Calculated properties

| formula | space group | case | functional | V/N [Å^3/atom] |
|---|---|---|---|---|
| B2NP | P-4m2, tetragonal | at 4 GPa | LDA | 8.3 |